Simulation summary

RbNaZnS2 [C2/c] was studied in r2SCAN+D3(BJ)-ATM, where its calculated energy gap equals 2.94 eV.

AgMgBi [F-43m] (pressure: 3 GPa) was studied in hybrid DFT (HSE06), where its calculated energy gap equals 0.00 eV.

Within r2SCAN0, Al3NPAs [P3m1] is found to have a calculated energy gap of 1.16 eV.

Within PBEsol+DMFT, HfCo2Ag [P4/mmm] (fixed HfCo2Cu cell) is found to have a calculated energy gap of 0.00 eV.